At the r²SCAN level, triclinic Al₂Ag₆Mg₃ (P1̄) shows an electrons per atom (filled shells, Ag 4d) of 9.8, a band centre from the Fermi level (filled shells, Ag 4d) of -5.44 eV, an electrons per atom (filled shells, Al 3p) of 2.9 and a band centre from the Fermi level (filled shells, Al 3p) of -3.33 eV.
According to r²SCAN, orthorhombic GaAgSc (Imm2) has an electrons per atom (filled shells, Ga 4p) of 2.8 and a band centre from the Fermi level (filled shells, Ga 4p) of -2.60 eV.
At the r²SCAN level, orthorhombic Al₁₀Ag₂La (Fmmm) shows an electrons per atom (filled shells, La 5d) of 2.4, a band centre from the Fermi level (filled shells, La 5d) of -2.70 eV, an electrons per atom (filled shells, La 4f) of 0.2, a band centre from the Fermi level (filled shells, La 4f) of -1.06 eV, an electrons per atom (filled shells, Ag 4d) of 9.7 and a band centre from the Fermi level (filled shells, Ag 4d) of -6.32 eV.
According to r²SCAN, cubic ordered Ti₃In₀.₅Ga₀.₅ (Pm3̄) has an electrons per atom (filled shells, Ga 4s) of 1.2, a band centre from the Fermi level (filled shells, Ga 4s) of -6.89 eV, an electrons per atom (filled shells, Ga 4p) of 2.8 and a band centre from the Fermi level (filled shells, Ga 4p) of -2.45 eV.
At the r²SCAN level, Nb2NiS4 (Pnnm) shows an electrons per atom (filled shells, Ni 3d) of 8.6, a band centre from the Fermi level (filled shells, Ni 3d) of -2.89 eV, an electrons per atom (filled shells, Nb 4d) of 4.2, a band centre from the Fermi level (filled shells, Nb 4d) of -3.45 eV, an electrons per atom (filled shells, S 3p) of 4.5 and a band centre from the Fermi level (filled shells, S 3p) of -4.49 eV.
At the r²SCAN level, trigonal SnSrTeO₆ (P3̄1c) shows an electrons per atom (filled shells, Te 5p) of 1.2, a band centre from the valence band top (filled shells, Te 5p) of -4.67 eV, an electrons per atom (filled shells, O 2p) of 5.1 and a band centre from the valence band top (filled shells, O 2p) of -1.84 eV.
At the r²SCAN level, cubic Co₄CaSb₁₂ (Im3̄) shows an electrons per atom (filled shells, Co 3d) of 8.0, a band centre from the Fermi level (filled shells, Co 3d) of -2.19 eV, an electrons per atom (filled shells, Sb 5s) of 1.7, a band centre from the Fermi level (filled shells, Sb 5s) of -9.81 eV, an electrons per atom (filled shells, Sb 5p) of 3.4 and a band centre from the Fermi level (filled shells, Sb 5p) of -3.69 eV.
At the r²SCAN level, monoclinic CsH₂BrF₈ (C2/m) shows an electrons per atom (filled shells, Cs 5p) of 6.0, a band centre from the valence band top (filled shells, Cs 5p) of -5.02 eV, an electrons per atom (filled shells, H 1s) of 0.2, a band centre from the valence band top (filled shells, H 1s) of -6.22 eV, an electrons per atom (filled shells, Br 4p) of 2.2 and a band centre from the valence band top (filled shells, Br 4p) of -7.13 eV.
According to r2SCAN+U, triclinic Nb₂NiTe₂O₁₀ (P1̄) has an electrons per atom (filled shells, Ni 3d) of 8.2, a band centre from the valence band top (filled shells, Ni 3d) of -2.26 eV, an electrons per atom (filled shells, Nb 4d) of 2.5, a band centre from the valence band top (filled shells, Nb 4d) of -3.70 eV, an electrons per atom (filled shells, Te 5s) of 1.4 and a band centre from the valence band top (filled shells, Te 5s) of -8.18 eV.
At the r²SCAN level, GdVO4 (I41/a) shows an electrons per atom (filled shells, O 2p) of 4.8 and a band centre from the valence band top (filled shells, O 2p) of -2.19 eV.
At the r2SCAN+rVV10 level, tetragonal PtBa₅Se₄ (I4/mmm) shows an electrons per atom (filled shells, Ba 5p) of 6.0, a band centre from the valence band top (filled shells, Ba 5p) of -11.90 eV, an electrons per atom (filled shells, Pt 5d) of 9.7, a band centre from the valence band top (filled shells, Pt 5d) of -0.60 eV, an electrons per atom (filled shells, Se 4p) of 5.5 and a band centre from the valence band top (filled shells, Se 4p) of -0.85 eV.
According to r²SCAN, tetragonal Pd₄RhY₅ (P4/mmm) has an electrons per atom (filled shells, Y 4d) of 2.0, a band centre from the Fermi level (filled shells, Y 4d) of -2.49 eV, an electrons per atom (filled shells, Rh 4d) of 8.4, a band centre from the Fermi level (filled shells, Rh 4d) of -2.44 eV, an electrons per atom (filled shells, Pd 4d) of 9.3 and a band centre from the Fermi level (filled shells, Pd 4d) of -3.46 eV.
At the r²SCAN level, tetragonal ordered ScMg₀.₂Zn₀.₈ (P4/mmm) shows an electrons per atom (filled shells, Sc 3d) of 2.1, a band centre from the Fermi level (filled shells, Sc 3d) of -1.46 eV, an electrons per atom (filled shells, Zn 3d) of 9.9 and a band centre from the Fermi level (filled shells, Zn 3d) of -7.25 eV.
According to r²SCAN, cubic BiAuZr₆ (Pm3̄) has an electrons per atom (filled shells, Zr 4d) of 3.2, a band centre from the Fermi level (filled shells, Zr 4d) of -1.54 eV, an electrons per atom (filled shells, Au 5d) of 9.4, a band centre from the Fermi level (filled shells, Au 5d) of -5.13 eV, an electrons per atom (filled shells, Bi 6s) of 1.6 and a band centre from the Fermi level (filled shells, Bi 6s) of -12.07 eV.
At the r²SCAN level, arsenopyrite-type FeAsTe shows an electrons per atom (filled shells, Fe 3d) of 7.1, a band centre from the valence band top (filled shells, Fe 3d) of -1.25 eV, an electrons per atom (filled shells, As 4s) of 1.7, a band centre from the valence band top (filled shells, As 4s) of -10.86 eV, an electrons per atom (filled shells, As 4p) of 3.5 and a band centre from the valence band top (filled shells, As 4p) of -3.30 eV.
According to r²SCAN, tetragonal CuIrLaSi₂ (I4̄m2) has an electrons per atom (filled shells, Cu 3d) of 9.7, a band centre from the Fermi level (filled shells, Cu 3d) of -3.66 eV, an electrons per atom (filled shells, Si 3p) of 3.0 and a band centre from the Fermi level (filled shells, Si 3p) of -3.69 eV.
According to r²SCAN, rhombohedral Al₂ZnBa (R3m) has an electrons per atom (filled shells, Ba 5p) of 6.0, a band centre from the Fermi level (filled shells, Ba 5p) of -13.85 eV, an electrons per atom (filled shells, Zn 3d) of 9.9, a band centre from the Fermi level (filled shells, Zn 3d) of -7.82 eV, an electrons per atom (filled shells, Al 3p) of 2.8 and a band centre from the Fermi level (filled shells, Al 3p) of -2.79 eV.
According to r2SCAN+rVV10, hexagonal Bi₃CuY₅ (P6̄2m) has an electrons per atom (filled shells, Y 4d) of 2.2, a band centre from the Fermi level (filled shells, Y 4d) of -2.04 eV, an electrons per atom (filled shells, Cu 3d) of 9.7, a band centre from the Fermi level (filled shells, Cu 3d) of -3.37 eV, an electrons per atom (filled shells, Bi 6s) of 1.6 and a band centre from the Fermi level (filled shells, Bi 6s) of -11.48 eV.
According to r2SCAN+rVV10, K2TlCeSe4 (P2/m) has an electrons per atom (filled shells, K 3p) of 6.0, a band centre from the Fermi level (filled shells, K 3p) of -13.95 eV, an electrons per atom (filled shells, Tl 6s) of 1.3, a band centre from the Fermi level (filled shells, Tl 6s) of -6.13 eV, an electrons per atom (filled shells, Tl 6p) of 1.4 and an electrons per atom (filled shells, Ce 5d) of 1.9.
At the r²SCAN level, orthorhombic Pt₂EuCeGe₄ (Amm2) shows an electrons per atom (filled shells, Ce 5d) of 2.1, a band centre from the Fermi level (filled shells, Ce 5d) of -2.66 eV, an electrons per atom (filled shells, Ce 4f) of 1.2, a band centre from the Fermi level (filled shells, Ce 4f) of -0.37 eV, an electrons per atom (filled shells, Eu 5d) of 1.8 and a band centre from the Fermi level (filled shells, Eu 5d) of -3.33 eV.
At the r2SCAN+rVV10 level, KBiP2S7 (P21/c) shows an electrons per atom (filled shells, K 3p) of 6.0, a band centre from the valence band top (filled shells, K 3p) of -12.71 eV, an electrons per atom (filled shells, Bi 6s) of 2.0, a band centre from the valence band top (filled shells, Bi 6s) of -9.53 eV, an electrons per atom (filled shells, Bi 6p) of 2.1 and an electrons per atom (filled shells, P 3p) of 2.8.
At the r²SCAN level, Au3Sn2Si (C2/c) shows an electrons per atom (filled shells, Si 3p) of 2.8 and a band centre from the Fermi level (filled shells, Si 3p) of -4.04 eV.
According to r²SCAN, tetragonal AgHf₁₀Sb₅ (I422) has an electrons per atom (filled shells, Hf 5d) of 3.2, a band centre from the Fermi level (filled shells, Hf 5d) of -2.05 eV, an electrons per atom (filled shells, Ag 4d) of 9.6, a band centre from the Fermi level (filled shells, Ag 4d) of -5.75 eV, an electrons per atom (filled shells, Sb 5s) of 1.4 and a band centre from the Fermi level (filled shells, Sb 5s) of -10.73 eV.
According to r²SCAN, hexagonal ZrHfCTe (P6₃mc) has an electrons per atom (filled shells, Hf 5d) of 3.0, an electrons per atom (filled shells, Zr 4d) of 3.0, an electrons per atom (filled shells, C 2p) of 3.3, a band centre from the Fermi level (filled shells, C 2p) of -3.62 eV, an electrons per atom (filled shells, Te 5s) of 1.6 and a band centre from the Fermi level (filled shells, Te 5s) of -12.65 eV.
At the r²SCAN level, monoclinic Ta₂Se (C2/m) shows an electrons per atom (filled shells, Ta 5d) of 4.1, a band centre from the Fermi level (filled shells, Ta 5d) of -2.65 eV, an electrons per atom (filled shells, Se 4p) of 4.3 and a band centre from the Fermi level (filled shells, Se 4p) of -5.39 eV.
At the r2SCAN+U level, monoclinic GaIn₂CeBr₆ (P2₁/c) shows an electrons per atom (filled shells, Ce 5d) of 1.6, an electrons per atom (filled shells, Ce 4f) of 1.2, a band centre from the valence band top (filled shells, Ce 4f) of -0.12 eV, an electrons per atom (filled shells, In 5s) of 1.9, a band centre from the valence band top (filled shells, In 5s) of -2.41 eV and an electrons per atom (filled shells, In 5p) of 0.8.
At the r²SCAN level, SrMgH4 (Cmc21) shows an electrons per atom (filled shells, H 1s) of 1.7 and a band centre from the valence band top (filled shells, H 1s) of -2.28 eV.
According to r²SCAN, tetragonal Co₅Hf₃B₂ (P4/mbm) has an electrons per atom (filled shells, Hf 5d) of 3.1, a band centre from the Fermi level (filled shells, Hf 5d) of -2.96 eV, an electrons per atom (filled shells, Co 3d) of 7.8, a band centre from the Fermi level (filled shells, Co 3d) of -2.50 eV, an electrons per atom (filled shells, B 2p) of 2.7 and a band centre from the Fermi level (filled shells, B 2p) of -4.35 eV.
According to r²SCAN, rhombohedral PbK₆F₈ (R3̄) has an electrons per atom (filled shells, K 3p) of 6.0, a band centre from the valence band top (filled shells, K 3p) of -11.28 eV, an electrons per atom (filled shells, Pb 6s) of 1.8, a band centre from the valence band top (filled shells, Pb 6s) of -4.67 eV, an electrons per atom (filled shells, Pb 6p) of 0.7 and a band centre from the valence band top (filled shells, Pb 6p) of -3.00 eV.
At the r²SCAN level, tetragonal CuPt₄Y₂P₃ (P4̄m2) shows an electrons per atom (filled shells, Y 4d) of 2.1, a band centre from the Fermi level (filled shells, Y 4d) of -3.18 eV, an electrons per atom (filled shells, Pt 5d) of 8.8, a band centre from the Fermi level (filled shells, Pt 5d) of -4.32 eV, an electrons per atom (filled shells, Cu 3d) of 9.7 and a band centre from the Fermi level (filled shells, Cu 3d) of -3.06 eV.
At the r2SCAN+rVV10 level, CaY5Te6 (C2/m) shows an electrons per atom (filled shells, Y 4d) of 2.3, an electrons per atom (filled shells, Te 5s) of 1.6, a band centre from the Fermi level (filled shells, Te 5s) of -12.92 eV, an electrons per atom (filled shells, Te 5p) of 4.6 and a band centre from the Fermi level (filled shells, Te 5p) of -4.59 eV.
According to r²SCAN, Sr3Zn2In2Ge4 (P-3m1) has an electrons per atom (filled shells, Zn 3d) of 10, a band centre from the Fermi level (filled shells, Zn 3d) of -7.75 eV, an electrons per atom (filled shells, In 5s) of 1.0, a band centre from the Fermi level (filled shells, In 5s) of -6.52 eV, an electrons per atom (filled shells, In 5p) of 1.8 and a band centre from the Fermi level (filled shells, In 5p) of -4.46 eV.